Rb3Ag2F6 in C2/c / DFT-HSE06 / computed least direct gap: 2.50 eV
ordered Ga0.5Al0.5N in Pmc21 / DFT-HSE06 / computed least direct gap: 4.38 eV / density: 4.76 g/cm³ / energy above competing phases: 3 meV/atom
Bi2MgTiO6 in R3 / r2SCANh / computed least direct gap: 4.03 eV / computed band gap with spin-orbit coupling: 3.62 eV / density: 7.76 g/cm³ / energy above competing phases: 19 meV/atom
double perovskite La2MgPtO6 / DFT-HSE06 / computed least direct gap: 3.97 eV / density: 7.94 g/cm³ / energy above competing phases: -59 meV/atom